When adsorbed TiCl4 on bare Re(0001) (non-dissociative adsorption, θ = 0.95 nm⁻²) is calculated with r²SCAN+rVV10, the net Bader charge on the adsorbate is -0.82 e and the work function change on adsorption is -0.29 eV. We ran rev-vdW-DF2 on the MoF5 adsorbate on a tetragonal MoSi2(112) slab with Si termination and a pre-existing H adlayer of 7.3 atoms nm⁻² (lateral cell area: 1.24 nm²) (remark: the surface itself rearranges; the layer rearranges into a higher form than its reference, and a lower one may exist) and found that its net Bader charge on the adsorbate is -1.83 e, its work function change on adsorption is 0.53 eV and its highest harmonic wavenumber of the adsorbate is 631 cm-1. We ran r²SCAN+rVV10 on adsorbed WF6 on bare Pt(111) (non-dissociative adsorption, θ = 0.94 nm⁻²) (remark: the program warned about an electronic state) and found that its net Bader charge on the adsorbate is -0.11 e and its work function change on adsorption is -0.04 eV. We ran rev-vdW-DF2 on SiHOC(CH3)(CHC(CH3)(O)) adsorbed at the Si-terminated (111) face of NiSi2 and found that its net Bader charge on the adsorbate is -1.06 e, its work function change on adsorption (one adsorbate per 1.15 nm²) is -0.26 eV and its highest harmonic wavenumber of the adsorbate is 3062 cm-1. When NH2NH adsorbed on Mo(110) precovered with 5.3 Cl per nm² (1.12 nm² cell) is calculated with rev-vdW-DF2 (remark: the layer rearranges into a higher form than its reference, and a lower one may exist), the net Bader charge on the adsorbate is -0.45 e, the work function change on adsorption is -0.40 eV and the highest harmonic wavenumber of the adsorbate is 3336 cm-1. When AlEt3 adsorbed on Si(100)-(2×1), with one OH and one H on each dimer, and every OH on the same side of the row (coverage 0.85 per nm², intact) is calculated with r²SCAN+rVV10, the net Bader charge on the adsorbate is 0.02 e and the vacuum level shift on adsorption is 0.59 eV. We ran rev-vdW-DF2 on Al(N(CH3)2)F adsorbed on Al/Ni-terminated NiAl(110) and found that its net Bader charge on the adsorbate is 0.23 e, its work function change on adsorption (one adsorbate per 0.94 nm²) is -0.26 eV and its highest harmonic wavenumber of the adsorbate is 2981 cm-1. When atomic N adsorbed on α-quartz SiO2(0001) with 9.7 geminal silanols per nm² (0.70 adsorbates per nm²) is calculated with r²SCAN+rVV10 (remark: at best metastable, as a reacted form is lower in r2SCAN+rVV10), the net Bader charge on the adsorbate is 0.00 e, the vacuum level shift on adsorption is -0.01 eV and the magnitude of the adsorbate's Hirshfeld spin moment is 2.90 μB. We ran r²SCAN+rVV10 on SiH4 adsorbed on chlorinated rutile TiO2(110), with 2.6 terminal Cl and 2.6 bridging Cl per nm² (coverage 0.87 per nm², intact) (remark: at best metastable, as a reacted form is lower in r2SCAN+rVV10) and found that its net Bader charge on the adsorbate is 0.06 e and its vacuum level shift on adsorption is -0.30 eV. We ran r²SCAN+rVV10 on HfCl4 adsorbed on fluorinated monoclinic HfO2(001), with 7.6 bridging F per nm² (coverage 0.95 per nm², intact) (remark: one of several forms of this termination; the surface is metastable, as it has a lower form) and found that its net Bader charge on the adsorbate is 0.04 e and its vacuum level shift on adsorption is 0.62 eV. We ran rev-vdW-DF2 on Cu(hfac)2 adsorbed on Al-terminated θ-CuAl2(001) precovered with 21.9 Cu per nm² (1.83 nm² cell, hfac: hexafluoroacetylacetonate) (remark: the surface itself rearranges; the layer rearranges into a lower form than its reference; it may split as it lands; the layer is metastable) and found that its net Bader charge on the adsorbate is -1.29 e, its work function change on adsorption is 0.41 eV and its highest harmonic wavenumber of the adsorbate is 3149 cm-1. We ran r²SCAN+rVV10 on RuO4 adsorbed on the clean InP(110) surface (non-dissociative adsorption, θ = 0.68 nm⁻²) (remark: partly dissociated, with a bond stretched by over 18%; at best metastable, as a reacted form is lower in r2SCAN+rVV10) and found that its net Bader charge on the adsorbate is -2.94 e and its vacuum level shift on adsorption is 0.41 eV.